- Co2TaAl3 intermetallic (space group #65): OFR2 calculated energy gap 0.00 eV
- Au2CuAgIn8 intermetallic (space group #139): HSE06 DOS near E_F (about ±0.4 eV) 0.295 states/eV per atom, largest normal-mode wavenumber at the simulation cell's Brillouin-zone center 159.4 cm⁻¹, E_mix (ref. AuCuIn4 and AuAgIn4, both P4/mmm) 0.598 meV atom⁻¹